Calculated properties

compound, symmetry, method, B0 [GPa]
Al₂RhTc, "Fm3̄m, No. 225", r2SCAN, 209
GdIrGe, Pnma, r2SCAN+rVV10, 143
Mn15Ni16Ag, Fm-3m, r2SCAN, 153
CuSO4, Pnma, r2SCAN, 70
Cu₂In₂MgS₅, "C222₁, No. 20", r2SCAN, 70
Mg2Pt5Si3, Cmc21, r2SCAN+rVV10, 170
gamma-molybdenum monocarbide, "P6̄m2, No. 187", r2SCAN+rVV10, 370
Ga₃Rh₂Sr, "P6/mmm, No. 191", r2SCAN, 109
In₃Sb₃Tb₁₀, "P6̄2m, No. 189", r2SCAN+rVV10, 66
Co₃SiY₂, "R3̄m, No. 166", r2SCAN, 115
Mo₁₅Se₁₉, "P6₃/m, No. 176", r2SCAN, 36
InS₂Tl₃, "P3m1, No. 156", r2SCAN+rVV10, 20